First-principles data

Mn2OsAl3 (P4/mmm, No. 123)
functional: HSE
N(E) within ~0.2 eV of E_F: 0.222 states/eV per atom
spin polarization P close to the Fermi level: -36.68 %
max. atomic spin moment m_s: 4.003 μ_B